Simulation summary

Au1 Rh1 Th2 (P21/m) by r2SCAN => net magnetic moment μ 0.00 μB per atom
Cl1 F1 N2 Th2 (R3m) by HSE06 => net magnetic moment μ 0.00 μB per atom
Cu3 K2 S3 (P63/mcm) by r²SCAN+rVV10 => net magnetic moment μ 0.00 μB per atom
In1 Po1 (Pm-3m) by r²SCAN+rVV10 => net magnetic moment μ 0.00 μB per atom